DFT results

With transition-state theory on ωB97M-V//r2SCAN+rVV10, we obtain for the reaction Ru(PhEt)(Et-chd) → Ru(PhEt)* + Et-chd (Ru(PhEt)(Et-chd) = (1-ethyl-1,4-cyclohexadiene)(ethylbenzene)ruthenium) on amorphous Si3N4 with 4.3 F and 4.3 NH per nm² (1.16 nm² cell, gas at 10 Pa) (remark: r2SCAN+rVV10 missed its lab check on sticking probabilities; a higher saddle may lie on the way; a lower path may exist; an approximate top, which may be no true saddle; crowded by its periodic images; its edge-sharing tetrahedra may be unusually reactive; one patch of a glass that a learned potential made; the slab has a lower form) a log10 of the net rate per site in s⁻¹, ignoring competing reactions (150 °C) of -13.5, a log10 of the net rate per site in s⁻¹, ignoring competing reactions (250 °C) of -11.0, a log10 of the net rate per site in s⁻¹, ignoring competing reactions (350 °C) of -9.4 and a log10 of the net rate per site in s⁻¹, ignoring competing reactions (450 °C) of -8.1.
With transition-state theory on rev-vdW-DF2//r2SCAN+rVV10, we obtain for the reaction Ru(PhEt)(Et-chd) → C16H21Ru* + H* (by C-H scission; Ru(PhEt)(Et-chd) = (1-ethyl-1,4-cyclohexadiene)(ethylbenzene)ruthenium) on native oxide of tungsten, modeled as amorphous WO3 with 4.1 OH per nm² (at a gas pressure of 10 Pa, in a 1.46 nm² simulation cell) (remark: this method missed its lab check on sticking probabilities; a lower path may exist; an electron probably moves on adsorption; crowded by its periodic images; one patch of a glass that a learned potential made; the adsorbed molecule is an ion; the path was followed in a higher electronic state; with estimated vibrations) a log10 of the rate constant of the reaction from the adsorbed state in s⁻¹ (250 °C) of 0.3.
Calculations on the reaction Hf(MeCp)2Me(OMe) → C14H19HfO* + H* (by C-H scission; Hf(MeCp)2Me(OMe) = methoxo(methyl)bis(methylcyclopentadienyl)hafnium) on Ru(0001), with a full layer of H in fcc hollows (1.01 nm² cell) with rev-vdW-DF2//r2SCAN+rVV10 (remark: r2SCAN+rVV10 missed its lab check on barriers; crowded by its periodic images) yield an activation barrier (from the adsorbed state) of 1.58 eV.
Calculations on the reaction HfCl4 → HfCl3* + Cl* at a full inhibitor layer of pinacolborane (bound by HBpin + H* → BC6H12O2* + H2; 3.3 per nm²) on amorphous HfO2 surface bearing 6.7 OH groups per nm² (at a gas pressure of 10 Pa, in a 1.19 nm² simulation cell) with transition-state theory on optB88-vdW//r2SCAN+rVV10 (remark: not checked against measurements; from a constrained structure, not a true saddle; one patch of a glass that a learned potential made; the final products' energy is unknown; the top may be a constrained point on the way into the layer; with estimated vibrations) yield a log10 of the net rate per site in s⁻¹, ignoring competing reactions (150 °C) of -34.0, a log10 of the net rate per site in s⁻¹, ignoring competing reactions (250 °C) of -27.7 and a log10 of the net rate per site in s⁻¹, ignoring competing reactions (350 °C) of -23.5.
With r2SCAN+rVV10, we obtain for H2O adsorbed on a full inhibitor layer of butyl(dimethylamino)dimethylsilane (bound by SiMe2(nBu)(NMe2) → SiC8H20N* + ½ H2; 1.3 per nm²) on bare Cu(111) (1.48 nm² cell) a change in the cell's dipole moment on adsorption (positive if its positive end points outward) of -0.19 e Å, a change in work function on adsorption of 0.23 eV, a zero-point correction to the adsorption energy of 0.03 eV and a harmonic entropy of adsorption (250 °C, 1 bar) of -100 J/(mol K).
Calculations on the reaction [C6H5N]H* + Hf(NEtMe)4 → [C6H5N]Hf(NEtMe)3* + HNEtMe (Hf(NEtMe)4 = tetrakis(ethylmethylamido)hafnium) at a full inhibitor layer of aniline (bound by aniline → C6H6N* + ½ H2; 2.7 per nm²) on W(110) (clean surface) (lateral cell area: 1.48 nm²) with r2SCAN+rVV10 (remark: not checked against measurements) yield a transition-state energy (relative to the separated reactants) of -0.20 eV, an activation barrier (from the adsorbed state) of 0.84 eV, a reaction energy (from the separated reactants to the adsorbed products) of -0.41 eV and a reaction energy (from the separated reactants to the separated products) of -0.47 eV.
Calculations on the reaction MoO2Cl2 → MoO2Cl* + Cl* at a full inhibitor layer of 3-hexyne (bound by hexyne + H* → C6H11*; 2.8 per nm²), less one molecule per cell, on wurtzite CoO(0001) with 5.7 bridging OH per nm² (a model of cobalt's native oxide) (1.40 nm² cell) with optB88-vdW//r2SCAN+rVV10 (remark: not checked against measurements; a lower path may exist; a surface atom is drawn up, over an unknown barrier; the reference layer relaxed to a lower form; the top may be a constrained point on the way into the layer; this method nearly closes the oxide's gap) yield a transition-state energy (relative to the separated reactants) of -0.27 eV and a shift of the transition-state energy by the inhibitor (inhibited less uninhibited surface, each at its best site) of 2.01 eV.
With RPBE//r2SCAN+rVV10, we obtain for the reaction C6H4N3* + H2 → benzotriazole + H* at a full inhibitor layer of benzotriazole (bound by benzotriazole → C6H4N3* + ½ H2; 5.0 per nm²) on bare TiN(100) slab (lateral cell area: 1.78 nm²) (remark: r2SCAN+rVV10 missed its lab check on layers' densities and losses) an activation barrier (from the adsorbed state) of 0.42 eV, a transition-state energy (relative to the separated reactants) of 0.65 eV, a reaction energy (from the separated reactants to the adsorbed products) of 0.28 eV, a reaction energy (from the separated reactants to the separated products) of -1.36 eV and a desorption energy of the gaseous product of -1.64 eV.